Computed values

GaBN2 (P-6m2), at 2 GPa by HSE06+D3 → volume strain εV -8.101 %
AgLi2F3 (P-3m1), at 1.5 GPa by HSE06 → volume strain εV -2.022 %